Simulation summary

YAu2In (I4/mmm) by PBEsol -> density of electronic states g(E) within roughly 0.4 eV on either side of the Fermi level 0.393 states/eV per atom, Γ-point frequency of the computational cell's topmost phonon branch 168.1 1/cm
orthorhombic Hf3Rh6Zn2Ga (Immm), pressure: 15 GPa by TM -> density of electronic states g(E) within roughly 0.4 eV on either side of the Fermi level 0.405 states/eV per atom
monoclinic Mn6Bi3SeS2 (C2/m) by HSEsol -> density of electronic states g(E) within roughly 0.4 eV on either side of the Fermi level 0.202 states/eV per atom, DOS spin polarization near EF 4.94 %, maximum atom-resolved spin moment 4.531 Bohr magnetons, ΔH_mix relative to Mn2BiS (R-3m) and Mn2BiSe (R-3m) 2.347 meV atom⁻¹
monoclinic Mn6Bi3Se2S (C2/m) by PBEsol (remark: not the ground state) -> density of electronic states g(E) within roughly 0.4 eV on either side of the Fermi level 0.581 states/eV per atom, DOS spin polarization near EF -12.54 %, arithmetic mean of the Voigt and Reuss shear moduli 35.04 GPa, Young's modulus (Voigt–Reuss–Hill average) 92.08 GPa, Γ-point frequency of the computational cell's topmost phonon branch 362.0 1/cm, maximum atom-resolved spin moment 3.440 Bohr magnetons